Calculated properties

DFT (LDA) predicts that monoclinic ordered Sb2Se2Te0.5S0.5 (C2/m) (remark: doubtful: it includes the strain energy of another functional's geometry) has an energy of mixing from Sb2Se2Te and Sb2Se2S in the R-3m structure of 20.38 meV/atom.